Calculated properties

crystal	space group	theory	vL (polycrystal) [km s⁻¹]	vt (polycrystal) [km s⁻¹]	Debye temperature from elastic wave velocities [K]
RhCoMnHf	F-43m, #216	PET-OMat-S (machine-learned potential)	4.634	2.433	329.3